Simulation summary

* monoclinic ZrPtSe4 in P2/m, No. 10, -1.5% uniaxial strain parallel to [100]: PBE+D3(BJ) lattice parameter a 5.801 Å, b 3.764 Å, c 6.055 Å, density 7.574 g cm⁻³, mean nearest-neighbour distance 2.583 Å, distance from zirconium to the closest atom in its first coordination shell 2.664 Å
* ScCuCr2S4 in P4/mmm: PBE lattice parameter a 4.448 Å, c 6.711 Å, density 4.262 g cm⁻³, mean nearest-neighbour distance 2.340 Å
* orthorhombic CoPtPdNi in Cmmm, No. 65: PBE lattice parameter a 7.505 Å, b 10.68 Å, c 2.683 Å, density 12.95 g cm⁻³, mean nearest-neighbour distance 2.567 Å, distance from palladium to the closest atom in its first coordination shell 2.575 Å
* tetragonal Ge3SSe2 in I4/mmm, No. 139: PBEsol lattice parameter a 3.886 Å, c 16.46 Å, density 5.449 g cm⁻³, mean nearest-neighbour distance 2.703 Å